We ran r2SCAN+rVV10 on triclinic C6H12N2O5S (P-1, triclinic) and found that its n(C 2p) per atom summed over filled states is 2.8, its occupied C 2p band center relative to the valence band maximum is -4.97 eV, its n(H 1s) per atom summed over filled states is 0.5, its occupied H 1s band center relative to the valence band maximum is -6.12 eV, its n(O 2p) per atom summed over filled states is 4.9 and its occupied O 2p band center relative to the valence band maximum is -2.45 eV. When triclinic Rb4BiPu3O12 (P-1, triclinic) is calculated with r2SCAN+U, the n(Pu 6d) per atom summed over filled states is 1.6, the occupied Pu 6d band center relative to the valence band maximum is -3.46 eV, the n(Pu 5f) per atom summed over filled states is 4.8, the occupied Pu 5f band center relative to the valence band maximum is -1.94 eV, the n(O 2p) per atom summed over filled states is 4.7 and the occupied O 2p band center relative to the valence band maximum is -2.51 eV. We ran r2SCAN+rVV10 on triclinic RbGeTaSe5 (P-1, triclinic) and found that its n(Se 4p) per atom summed over filled states is 4.5 and its occupied Se 4p band center relative to the valence band maximum is -2.19 eV. When orthorhombic Ca2Ag3Sn4 (Fmmm, orthorhombic) is calculated with r²SCAN, the n(Ag 4d) per atom summed over filled states is 9.8, the normalized first moment of the occupied Ag 4d projected density of states about EF is -5.32 eV, the n(Sn 5s) per atom summed over filled states is 1.7, the normalized first moment of the occupied Sn 5s projected density of states about EF is -7.14 eV, the n(Sn 5p) per atom summed over filled states is 3.0 and the normalized first moment of the occupied Sn 5p projected density of states about EF is -2.87 eV. When SrBi2ZrO6 (R3) is calculated with r²SCAN, the n(Bi 6s) per atom summed over filled states is 1.7, the occupied Bi 6s band center relative to the valence band maximum is -8.25 eV, the n(Bi 6p) per atom summed over filled states is 1.4, the occupied Bi 6p band center relative to the valence band maximum is -3.50 eV, the n(Zr 4d) per atom summed over filled states is 1.8 and the occupied Zr 4d band center relative to the valence band maximum is -3.03 eV. When monoclinic Ca3CuZn3 (C2/m, monoclinic) is calculated with r²SCAN, the n(Cu 3d) per atom summed over filled states is 9.8, the normalized first moment of the occupied Cu 3d projected density of states about EF is -3.02 eV, the n(Zn 3d) per atom summed over filled states is 10 and the normalized first moment of the occupied Zn 3d projected density of states about EF is -7.36 eV. We ran r2SCAN+rVV10 on trigonal CsPbRhCl6 (P312, trigonal) and found that its n(Cs 5p) per atom summed over filled states is 6.0, its occupied Cs 5p band center relative to the valence band maximum is -7.22 eV, its n(Pb 6s) per atom summed over filled states is 2.0, its occupied Pb 6s band center relative to the valence band maximum is -6.43 eV, its n(Pb 6p) per atom summed over filled states is 1.2 and its n(Rh 4d) per atom summed over filled states is 7.6. When orthorhombic BiInO3 (Pnma, orthorhombic) is calculated with r²SCAN, the n(In 5p) per atom summed over filled states is 0.7, the occupied In 5p band center relative to the valence band maximum is -3.79 eV, the n(O 2p) per atom summed over filled states is 5.0 and the occupied O 2p band center relative to the valence band maximum is -2.56 eV. When hexagonal BaAl2 (P6/mmm, hexagonal) is calculated with r²SCAN, the n(Ba 5p) per atom summed over filled states is 6.0, the normalized first moment of the occupied Ba 5p projected density of states about EF is -13.66 eV, the n(Al 3p) per atom summed over filled states is 2.6 and the normalized first moment of the occupied Al 3p projected density of states about EF is -1.66 eV. When monoclinic Pd4AgSb (C2/m, monoclinic) is calculated with r²SCAN, the n(Sb 5p) per atom summed over filled states is 3.2 and the normalized first moment of the occupied Sb 5p projected density of states about EF is -4.71 eV. We ran r²SCAN on tetragonal TiNi15Sn4 (P4/mmm, tetragonal) and found that its n(Ti 3d) per atom summed over filled states is 2.9, its normalized first moment of the occupied Ti 3d projected density of states about EF is -2.63 eV, its n(Ni 3d) per atom summed over filled states is 8.9, its normalized first moment of the occupied Ni 3d projected density of states about EF is -1.81 eV, its n(Sn 5s) per atom summed over filled states is 1.5 and its normalized first moment of the occupied Sn 5s projected density of states about EF is -8.55 eV. When triclinic SrAg2ZnF8 (P-1, triclinic) is calculated with r²SCAN, the n(Ag 4d) per atom summed over filled states is 9.3, the occupied Ag 4d band center relative to the valence band maximum is -2.37 eV, the n(Zn 3d) per atom summed over filled states is 9.9, the occupied Zn 3d band center relative to the valence band maximum is -3.73 eV, the n(F 2p) per atom summed over filled states is 5.7 and the occupied F 2p band center relative to the valence band maximum is -3.07 eV. We ran r2SCAN+rVV10 on K4IBr3 (Cmmm) and found that its n(K 3p) per atom summed over filled states is 6.0, its occupied K 3p band center relative to the valence band maximum is -11.99 eV, its n(I 5p) per atom summed over filled states is 5.7, its occupied I 5p band center relative to the valence band maximum is -0.47 eV, its n(Br 4p) per atom summed over filled states is 5.8 and its occupied Br 4p band center relative to the valence band maximum is -0.99 eV. When orthorhombic Sr2NiRhGa4 (Amm2, orthorhombic) is calculated with r²SCAN, the n(Ga 4p) per atom summed over filled states is 2.4 and the normalized first moment of the occupied Ga 4p projected density of states about EF is -2.73 eV. When tetragonal C8H12O8Si (P-42_1c, tetragonal) is calculated with r2SCAN+rVV10, the n(O 2p) per atom summed over filled states is 4.7 and the occupied O 2p band center relative to the valence band maximum is -3.30 eV. We ran r2SCAN+rVV10 on monoclinic C14H14Cl2N4Pb (P2/c, monoclinic) and found that its n(Pb 6s) per atom summed over filled states is 2.0, its occupied Pb 6s band center relative to the valence band maximum is -5.64 eV, its n(Pb 6p) per atom summed over filled states is 1.0, its occupied Pb 6p band center relative to the valence band maximum is -2.53 eV, its n(C 2p) per atom summed over filled states is 2.8 and its occupied C 2p band center relative to the valence band maximum is -5.15 eV. We ran r²SCAN on orthorhombic Hf3Fe4P4 (Immm, orthorhombic) and found that its n(Hf 5d) per atom summed over filled states is 3.3, its normalized first moment of the occupied Hf 5d projected density of states about EF is -3.70 eV, its n(Fe 3d) per atom summed over filled states is 6.8, its normalized first moment of the occupied Fe 3d projected density of states about EF is -2.76 eV, its n(P 3p) per atom summed over filled states is 3.8 and its normalized first moment of the occupied P 3p projected density of states about EF is -5.26 eV. We ran r²SCAN on tetragonal Nb2GaSb3 (P-4m2, tetragonal) and found that its n(Nb 4d) per atom summed over filled states is 4.5, its normalized first moment of the occupied Nb 4d projected density of states about EF is -2.49 eV, its n(Ga 4s) per atom summed over filled states is 1.1, its normalized first moment of the occupied Ga 4s projected density of states about EF is -7.18 eV, its n(Ga 4p) per atom summed over filled states is 2.2 and its n(Sb 5s) per atom summed over filled states is 1.5. When trigonal Ce2AsON (P3m1, trigonal) is calculated with r²SCAN, the n(Ce 5d) per atom summed over filled states is 1.8, the occupied Ce 5d band center relative to the valence band maximum is -3.02 eV, the n(Ce 4f) per atom summed over filled states is 1.0, the occupied Ce 4f band center relative to the valence band maximum is -1.25 eV, the n(As 4s) per atom summed over filled states is 1.5 and the occupied As 4s band center relative to the valence band maximum is -9.40 eV. When C12H8AgN3O5 (P-1) is calculated with r2SCAN+rVV10, the n(Ag 4d) per atom summed over filled states is 9.9, the occupied Ag 4d band center relative to the valence band maximum is -1.92 eV, the n(C 2p) per atom summed over filled states is 2.6, the occupied C 2p band center relative to the valence band maximum is -5.60 eV, the n(O 2p) per atom summed over filled states is 4.4 and the occupied O 2p band center relative to the valence band maximum is -4.54 eV. When LaY2Sb3 (P-3m1) is calculated with r2SCAN+rVV10, the n(La 5d) per atom summed over filled states is 2.0, the n(La 4f) per atom summed over filled states is 0.2, the normalized first moment of the occupied La 4f projected density of states about EF is -1.38 eV, the n(Y 4d) per atom summed over filled states is 1.9, the n(Sb 5s) per atom summed over filled states is 1.5 and the normalized first moment of the occupied Sb 5s projected density of states about EF is -8.87 eV. When tetragonal Sc2ZrRh5B2 (P4/mbm, tetragonal) is calculated with r²SCAN, the n(B 2p) per atom summed over filled states is 2.5 and the normalized first moment of the occupied B 2p projected density of states about EF is -4.50 eV. We ran r²SCAN on rhombohedral ScHfAs2 (R-3m, rhombohedral) and found that its n(Sc 3d) per atom summed over filled states is 1.9, its normalized first moment of the occupied Sc 3d projected density of states about EF is -3.19 eV, its n(Hf 5d) per atom summed over filled states is 3.0, its n(As 4s) per atom summed over filled states is 1.5, its normalized first moment of the occupied As 4s projected density of states about EF is -11.85 eV and its n(As 4p) per atom summed over filled states is 3.9. We ran r2SCAN+rVV10 on monoclinic LaGaI4 (C2/m, monoclinic) and found that its n(La 5d) per atom summed over filled states is 1.7, its n(La 4f) per atom summed over filled states is 0.2, its occupied La 4f band center relative to the valence band maximum is -1.87 eV, its n(Ga 4s) per atom summed over filled states is 2.0, its occupied Ga 4s band center relative to the valence band maximum is -3.45 eV and its n(Ga 4p) per atom summed over filled states is 1.1.